| Formula | System | Functional | Remark | Result |
|---|---|---|---|---|
| In2O3 with an amorphous structure | In atom (bonded to 6 O; 2.03 Å from the defect) at an O vacancy (charge +2; the missing O was bonded to 3 In; nearest metals In at 2.0 Å, In at 2.1 Å, In at 2.2 Å, In at 3.4 Å and In at 3.6 Å) | DFT-r2SCAN | such values missed their lab check, which had only other elements; a learned potential made the glass | quadrupole coupling C_Q of ¹¹⁵In 142 MHz; field-gradient asymmetry η 0.33 |
| amorphous indium zinc oxide with an atomic In:Zn ratio of 2:1 | In atom (bonded to 6 O; 3.04 Å from the defect) at interstitial H (charge -1; as a hydroxyl; nearest metals Zn at 2.4 Å, In at 2.5 Å, Zn at 2.8 Å, Zn at 2.8 Å and Zn at 2.9 Å) | HSE06 on r²SCAN geometries | such values missed their lab check, which had only other elements; a learned potential made the glass; it may ionize in a larger cell; metals trap two of the electrons, and in HSE06 such forms are almost never as stable as charge +1; includes a lasting rearrangement of the glass | quadrupole coupling C_Q of ¹¹⁵In -232 MHz |